DFT results

Q: What does HSE06+D3(BJ) give for Bi8Te9S3 [Pm]?
A: The calculated band gap is 1.07 eV.

Task: estimate the PET-MAD-S 1.6 (machine-learned potential) result for TiSc2N2 [R-3m].
Answer: stiffness matrix element C44 30.91 GPa and Poisson's ratio (Voigt–Reuss–Hill average) 0.277

Q: What does r2SCAN give for NbW7 [P4/mmm]?
A: The bulk resistivity at room temperature is 5.5 μΩ·cm.

Task: estimate the HSE06 result for Sn3Zr8Ge [P422].
Answer: lowest zone-center optical phonon frequency (negative if imaginary) 85.27 cm-1